First-principles data

formula	symmetry	case	method	remark	integrated spin density summed over all Hf sites [electrons]	integrated spin density summed over all O sites [electrons]	integrated spin density summed over all P sites [electrons]
monoclinic hafnia	P21/c	phosphorus incorporated on the hafnium sublattice, charge state 0, total spin 1/2, approximate point group C1	r²SCAN on HSE06 geometries	this charge is never the stable one	0.02	0.42	0.56